First-principles data

Ti (single atom) / free-standing pristine 1L 1H-MoSe2 / RPBE on r2SCAN+rVV10 geometries (remark: not checked against measurements; a trap on the path costs more to leave; assumes that the spin changes freely) / penetration barrier through the sheet from the landing site: 0.68 eV
an O vacancy near the interface of amorphous Al2O3 on amorphous In3GaZn2O8, 1.4 Å into the amorphous Al2O3 from interface 2, total charge +1, reaction: H in the O vacancy → the vacancy + H on a nearby anion / HISS + transition-state theory with a kT/h prefactor (remark: one path at one site in one model; the products have a lower arrangement; not checked against measurements) / log10(k_reverse [s⁻¹]) at 125 °C, incl. ZPE: 5.0 / log10(k_reverse [s⁻¹]) at 400 °C, incl. ZPE: 8.5
reaction GaCl(OH)2(g) + e⁻ → Ga(OH)2(g) + Cl⁻(g) / r2SCAN-D4//ωB97X-D3(BJ) (remark: not checked against measurements) / 0 K thermochemical limit for the reaction: 0.63 eV
α-cristobalite SiO2(101) with 4.9 single silanols per nm², etch step (*CH2)2(*O)SiF + H(g) → (*CH2)(*O)SiHF + *CH2• (H• breaking the Si-C back bond, from the Si side; CH2 in place of two of the site's O neighbours), 1.63 nm² cell / RPBE//r2SCAN+rVV10 (remark: not checked against measurements) / reactant adsorption energy before reaction (negative means binding): 0.07 eV / E(product) − E(separated reactants): 0.46 eV